{"compound": "RaLaFe2O5", "space_group": "P4/mmm", "method": "r²SCAN", "largest atomic moment [μB]": 3.59, "magnetisation [T]": 0.00, "lead of parallel spins over the best other order [meV per magnetic atom]": -167}
{"compound": "CuGaS2(110) on a Sc2Se3(001) substrate", "method": "r2SCAN+rVV10", "work of separation [J/m²]": 1.12, "shortest distance across [Å]": 2.41, "interface dipole [eV]": 0.486}
{"compound": "PdF4(010) on a ZnO(10-10) substrate", "method": "r2SCAN+rVV10", "work of separation [J/m²]": 1.37, "shortest distance across [Å]": 1.95, "interface dipole [eV]": 4.28}
{"compound": "inverse spinel Mg2SnO4", "space_group": "Imma", "method": "r²SCAN", "bulk modulus [GPa]": 147}
{"compound": "cubic ZnS(110) on a BaSrTi2O6(110) [perovskite (100)] substrate, lattice match 2", "method": "r2SCAN+rVV10", "work of separation [J/m²]": 0.593, "shortest distance across [Å]": 2.04, "interface dipole [eV]": 1.18}
{"compound": "Fd-3m ZnGa2O4(100) on Fd-3m ZnRh2O4(100)", "method": "r2SCAN+rVV10 with HSE06 band edges", "valence offset (film less substrate) [eV]": -1.95, "conduction offset (film less substrate) [eV]": -0.466}
{"compound": "WSe2(0001)/AlGa3N4(010) [wurtzite (11-20)] interface", "method": "r2SCAN+rVV10 with HSE06 band edges", "valence offset (film less substrate) [eV]": 1.27, "conduction offset (film less substrate) [eV]": -1.05}
{"compound": "Nb(110)/MgF2(101) (rutile structure)", "method": "r2SCAN+rVV10", "spacing [Å]": 1.96}
{"compound": "cubic ZrO2(110) on a tetragonal BaTiO3(110) substrate", "method": "r2SCAN+rVV10", "work of separation [J/m²]": 1.77, "shortest distance across [Å]": 1.86, "interface dipole [eV]": 0.316}
{"compound": "ZrS3(001) on a ScTaO4(110) substrate", "method": "r2SCAN+rVV10", "work of separation [J/m²]": 0.405, "shortest distance across [Å]": 3.09, "interface dipole [eV]": -0.777}
{"compound": "Au(100) on an In4Sn3O12(001) substrate", "method": "r2SCAN+rVV10", "shortest distance across [Å]": 2.23, "interface dipole [eV]": -0.513}
{"compound": "CdCN2(01-12)/CaO(100) interface", "method": "r2SCAN+rVV10 with HSE06 band edges", "valence offset (film less substrate) [eV]": 0.446, "conduction offset (film less substrate) [eV]": -1.27}